First-principles data

formula & method & remark & result \\
\hline
melt-quenched amorphous (ZnO)₀.₆₇₄(MgO)₀.₂₁₈(Ga₂O₃)₀.₀₃₆(WO₃)₀.₀₇₃ & r2SCAN+rVV10 & a learned potential made the glass & phonon heat capacity C_v(500 K) in the harmonic approximation 0.583 J g⁻¹ K⁻¹; phonon heat capacity C_v(600 K) in the harmonic approximation 0.601 J g⁻¹ K⁻¹ \\
melt-quenched amorphous (Ta₂O₅)₀.₄₀₁(HfO₂)₀.₃₉₄(ZrO₂)₀.₁₄₆(Nb₂O₅)₀.₀₅₈ & r2SCAN+rVV10 & a learned potential made the glass & phonon heat capacity C_v(100 K) in the harmonic approximation 0.131 J g⁻¹ K⁻¹; phonon heat capacity C_v(150 K) in the harmonic approximation 0.193 J g⁻¹ K⁻¹; phonon heat capacity C_v(200 K) in the harmonic approximation 0.241 J g⁻¹ K⁻¹; phonon heat capacity C_v(250 K) in the harmonic approximation 0.278 J g⁻¹ K⁻¹; phonon heat capacity C_v(300 K) in the harmonic approximation 0.305 J g⁻¹ K⁻¹; phonon heat capacity C_v(400 K) in the harmonic approximation 0.341 J g⁻¹ K⁻¹ \\